Computed values

Bi2Se3 in Pnma, biaxial ε∥ = -1.5%, (010) plane | LDA | hole mass (harmonic mean over directions) 0.324 m_e | energy relative to the unstrained cell 2.381 meV/atom | mean in-plane stress, positive in tension -0.960 GPa; vs experiment: unstrained Bi2Se3 (R-3m): hole mass = 0.12 m_e
InGa3Al2P6 in Cm | revTPSS | hole mass (harmonic mean over directions) 0.332 m_e
Sb2FeGaO6 in R3, biaxial ε∥ = -1%, (0001) plane | PBEsol (remark: doubtful: the k-points may have missed a band edge, or a crossing of bands) | hole mass (harmonic mean over directions) 2.023 m_e
MgZn2Te3 in Imm2 | LAK | hole mass (harmonic mean over directions) 0.311 m_e
MgZn2Se3 in Imm2, +4.5% uniaxial strain along [001], other dimensions held | RPBE | hole mass (harmonic mean over directions) 0.319 m_e | energy relative to the unstrained cell 10.04 meV/atom | uniaxial stress, positive in tension 2.843 GPa
Rb2Ag2Ti2PN3 in Fmm2 | PW91 (remark: doubtful) | hole mass (harmonic mean over directions) 0.421 m_e
In2O3 in Pbcn, +1.5% biaxial strain in the (001) plane, other dimensions held | SCAN (remark: doubtful) | hole mass (harmonic mean over directions) 2.268 m_e
ScIn2GaN4 in P3m1, biaxial ε∥ = -1.2%, (0001) plane | GLLB-SC | hole mass (harmonic mean over directions) 0.714 m_e